Simulation summary

Formula; Symmetry; Case; expt.; Method; Remark; Result
zinc-blende gallium monophosphide (1 1 0) surface; F-43m, cubic; film 5.8 angstroms in thickness; bulk GaP (F-43m): smallest direct gap = 2.88 eV (0 K, optical absorption); r²SCAN; -; calculated minimum direct energy gap 1.129 eV
Ge8S4Te3Se; Cm; -; -; rev-vdW-DF2; -; average volume per atom 24.1 Å3/atom
Ag3AsO4; P-43n; Sn substituting for As, 1 in 4; -; r²SCAN; doubtful; electronic density of states near the Fermi level (within about 0.4 eV) 0.211 states/eV per atom
Ge2Si3 (1 0 0) surface; C2/m, monoclinic; slab thickness 5.7 Å, H-passivated; -; GGA-PBE; -; surface energy γ relative to the bulk crystal and gas-phase H2 0.291 J m-2
As4P3Br3; -; sheet; -; optB86b-vdW; doubtful; valence band maximum below the vacuum level 5.54 eV
TiOBr; Pmmn; sheet, 1 layer; -; LDA; -; electronic density of states near the Fermi level (within about 0.2 eV) 0.499 states/eV per atom
Ge3Si13; Cm; neutral Si vacancy (site 12 of 13), 32-atom cell; -; GFN1-xTB (tight binding); -; calculated energy gap between occupied and unoccupied states 0.000 eV
AlInPSb; Cm; -; -; GGA-PBEsol; doubtful: it includes the strain energy of another functional's geometry; enthalpy of formation -0.20 eV per atom
In5P4As; I-4m2, tetragonal; -; -; GGA-PBE; -; enthalpy of formation -0.23 eV per atom
SnGe2Si2; Cm, monoclinic; substitutional Al on the Si site (site 3 of 4), on 1 of 12 sublattice sites; -; LDA; -; substitution energy -0.14 eV
diantimony trisulfide (Sb2S3); C2/m, monoclinic; substitutional Pb on the Sb site (3-fold site), on 1 of 12 sublattice sites; -; r2SCAN+D3(BJ); -; substitution energy 0.03 eV
LiIn (1 1 0) surface; Pm-3m, cubic; film 14.2 angstroms in thickness; -; LDA; -; electronic density of states near the Fermi level (within about 0.2 eV) 0.305 states/eV per atom
La2BC3; Amm2, orthorhombic; -; -; r2SCAN+SOC; -; electronic density of states near the Fermi level (within about 0.4 eV) 0.231 states/eV per atom
Al4SbPAs2; Pm, monoclinic; -; -; PW91; doubtful: it includes the strain energy of another functional's geometry; energy relative to the composition-weighted average of Al2PAs and Al2SbAs in their Pmc21 forms 29.55 meV/atom
anti-ThCr2Si2-type La2BiO2; -; neutral Bi vacancy, vs. pure elements, 25 atoms/cell; -; GGA-PBEsol; -; formation energy 1.40 eV
ScAlN2; P4/mmm; (110) surface, 4.3 Å film; -; GGA-PBE; -; valence band maximum below the vacuum level 3.54 eV
TiGeSi; C2/c; (001) surface, 6.5 Å film; -; r²SCAN; -; electron work function 3.94 eV
CuZnSe2 (11-20) surface; R3m, rhombohedral; film 5.9 angstroms in thickness; -; GGA-PBE; -; electron work function 5.62 eV
Li2CaGeO4; I-42m; (100) surface, 12.8 Å film; -; GGA-PBEsol; -; "nearest-neighbor distance averaged over all atoms 1.875 Å; distance between the top and bottom atomic planes of the slab 12.20 Å; min. internuclear distance 1.745 Å"
ThRh2Si2 (1 0 0) surface; I4/mmm, tetragonal; film 8.1 angstroms in thickness; -; r²SCAN; -; surface energy 1.84 J m-2
WSiC2 (0 1 0) surface; Pmn21, orthorhombic; film 13.3 angstroms in thickness; -; r²SCAN; -; electronic density of states near the Fermi level (within about 0.2 eV) 0.729 states/eV per atom
B2AsSb; R3m, rhombohedral; -; -; GGA-PBEsol; -; calculated band-gap energy 0.59 eV
diiron trioxide (Fe2O3); R-3c, rhombohedral; (0001)-oriented surface, film 4.4 angstroms in thickness; -; GGA-PBE; -; "electronic density of states near the Fermi level (within about 0.2 eV) 1.118 states/eV per atom; spin polarization near the Fermi level -22.33 %; highest spin moment of any atom 3.351 μB"
niobium(II) oxide (NbO); -; (110) film, ca. 8 Å thick; -; GGA-PBEsol; -; electron work function 3.40 eV
Nb2AsP (0 1 0) surface; Pc, monoclinic; film 4.8 angstroms in thickness; -; PBE0; -; electron work function 4.71 eV
BiSbSe2Te; -; sheet; -; SCAN; doubtful: it includes the strain energy of another functional's geometry; mixing enthalpy ΔH_mix with respect to Bi2Se2Te and Sb2Se2Te in the same 2D structure -0.746 meV/atom
TaNbW2Se7Te; Cm, monoclinic; -; -; LDA; doubtful: it includes the strain energy of another functional's geometry; enthalpy of formation -0.65 eV per atom
WSeTe; P63mc, hexagonal; sheet, 1 monolayer; -; rev-vdW-DF2; doubtful; valence band maximum below the vacuum level 5.50 eV
Zr2WMoS8; P3m1; neutral S vacancy (site 6 of 8), 36-atom cell, from the pure elements; -; PBE+D3(BJ); -; formation energy 2.74 eV
AlGa3Te2Se2; -; sheet; -; GGA-PBEsol; doubtful; valence band maximum below the vacuum level 5.15 eV
Ga2PN; P-4m2, tetragonal; -; -; GGA-PBEsol; -; average volume per atom 15.8 Å3/atom
Al2InGaO6; R3; -; -; GGA-PBEsol; -; "G_Hill 108.6 GPa; Young's modulus (Voigt–Reuss–Hill average) 277.1 GPa; elastic constant C11 394.5 GPa; elastic constant C12 162.9 GPa; elastic constant C13 109.1 GPa; elastic constant C33 322.1 GPa"